First-principles data

| formula | space group | system | method | result |
|---|---|---|---|---|
| C2Ge3Si3 | R3m, no. 160 | - | HSE03 | computed VBM–CBM gap 0.00 eV |
| AgGaZn2 | P4/mmm, no. 123 | - | DFT-LDA | cell volume per atom 14.9 Å³ per atom |
| Ta5Mo | P-1 | - | PET-OMat-S (machine-learned potential) | cell volume per atom 17.8 Å³ per atom |
| In2O7Si2 | C2/m, no. 12 | -1.6% uniaxial strain along [010] | optB86b-vdW | computed VBM–CBM gap 2.89 eV |
| GaIn5Rh4Ru2 | I4mm, no. 107 | +1% uniaxial strain along [110] | GGA-PBEsol | minimum optical phonon frequency ω_min at the Γ point (imaginary modes negative) 70.71 cm⁻¹ |
| BaLaCu4 | P6/mmm | - | AM05 | cell volume per atom 21.8 Å³ per atom |
| AlF6La | R-3, no. 148 | - | HSE06 hybrid DFT | computed lowest direct bandgap 9.403 eV |
| Cs2TiF4Cl2 | C2/m | +1.6% biaxial strain in the (001) plane | GGA-PBEsol | a 11.43 angstrom; b 6.962 angstrom; unit-cell edge length c 7.099 angstrom; crystal density 3.165 g/cm3; mean nearest-neighbor separation 2.250 angstrom; shortest F nearest-neighbour distance 1.855 angstrom |